At the r2SCAN molecular dynamics level, one impact of a neutral 25 eV Ar atom on SiO2 α-quartz (0001) surface with 9.7 geminal SiOH per square nanometre after addition of 5.6 HCl per square nanometre (incident along the normal, on a line that passes 1.41 Å from Cl 2.6 Å above the top and 1.92 Å from H 2.7 Å above the top, slab at 0 K, depths below the host's highest atom, negative above it) (remark: the total energy wasn't well conserved; one trajectory, not a mean) shows a projectile kinetic energy at 1.2 fs of 25.00 eV, a projectile kinetic energy at 7.1 fs of 24.87 eV, a projectile kinetic energy at 13 fs of 24.07 eV, a projectile kinetic energy at 19 fs of 20.89 eV, a projectile kinetic energy at 24.1 fs of 17.08 eV and a projectile kinetic energy at 26.7 fs of 16.03 eV.

At the r2SCAN on HSE06 geometries level, the Ga(As)-O(As) complex in cubic gallium(III) arsenide (charge 0, spin 1/2, about C1 symmetry, nucleus: Ga with 3 As at 2.46 to 2.50 Å and 1 Ga at 2.49 Å, 2.49 Å from the atom with the most spin) shows an atomic spin population (Voronoi partitioning) of 0.081 electrons.

At the optB88-vdW//rev-vdW-DF2 level, the reaction Ru(Me-amd)2* → Ru(CH3NC(CH3)NCH2)(Me-amd)* + H* on Ru(10-15) (Me-amd: N,N'-dimethylacetamidinate) (remark: this method puts whole depositions too far uphill) shows a reaction energy E_rxn, non-interacting separate adsorbates of -0.14 eV.

At the optB88-vdW//rev-vdW-DF2 level, the reaction MoCp2* → Mo(cyclo[CCHCHCHCH])(Cp)* + H* on Si-terminated Mo5Si3(110) (remark: the same calculation in rev-vdW-DF2 missed its lab check) shows an activation energy (E_a) relative to the adsorbed reactant state of 0.29 eV.

At the transition-state theory on RPBE//r2SCAN+rVV10 level, the reaction Si2H6(g) → SiH3* + SiH3* (dissociative adsorption) at the two atoms of one dimer (bare As and bare As) on clean AlAs(001)-c(4×4)β (dimer in the middle of its block, 1.28 nm² surface cell) (remark: r2SCAN+rVV10 missed its lab check on barriers) shows a log10 reaction rate (s⁻¹ per free site, from the gas, 1 Torr, 400 °C) of -13.3, a log10 reaction rate (s⁻¹ per free site, from the gas, 1 Torr, 550 °C) of -10.4 and a log10 reaction rate (s⁻¹ per free site, from the gas, 1 Torr, 700 °C) of -8.3.

According to optB86b-vdW on r2SCAN geometries, dissolved Mg in Ta2C in P-3m1 (rich limits set by the pure elements or spontaneous vacancies, ignoring other compounds) (remark: not checked against measurements) has an equilibrium E_a for interstitial diffusion from the ground-state site, Ta-rich of 7.66 eV and an equilibrium E_a for interstitial diffusion from the ground-state site, C-rich of 8.65 eV.

According to DD-r2SCAN, Au(Ga) in CuAu-type In0.5Ga0.5As (overall spin moment 0 μB when the defect charge is 0, 1 μB when it is -1) (remark: the spin is unsure; from an extrapolated curve; such barriers missed their lab check, and real ones can be far lower) has a ΔE_b for hole capture, q = -1 (classical, from potential energy curves along the configuration coordinate) of 0.33 eV.

At the r2SCAN + harmonic transition-state theory level, B migration by the interstitial mechanism in CoSi2 in Fm-3m (at rest B takes a site of Co and pushes that atom out, under 1 bar each of B2H6 and H2, as if the solution stayed dilute and no compound formed) (remark: not checked against measurements; the lowest interstitial has a host atom off its site, which may take a high barrier to reach; in the undisturbed crystal it would dissolve less, bind to vacancies much more strongly and perhaps move faster; reaching this path from the most stable site may cost more; beyond the dilute limit, so only a formal value) shows a log₁₀ of the permeability Φ (atoms m⁻¹ s⁻¹) at 400 °C of 4.9 and a log₁₀ of the permeability Φ (atoms m⁻¹ s⁻¹) at 800 °C of 13.8.